Simulation summary

trigonal Al5InN6 [P3m1, trigonal], shear strain of +5.4% between the [0001] and [11-20] directions by DFT-PBEsol → electron band mass 0.35 m_e
hexagonal Hf3Si3N8 [P-6, hexagonal] by DFT-r2SCAN → electron band mass 0.44 m_e
hexagonal lanthanum(III) oxide [P-3m1, trigonal], under uniaxial strain of +2% in the [0001] direction, other dimensions fixed by DFT-PBE (remark: doubtful) → electron band mass 1.52 m_e
cubic cuprous selenide (Cu2Se) [Pn-3m, cubic], P = 4.5 GPa by PBEsol+D3 → electron band mass 0.22 m_e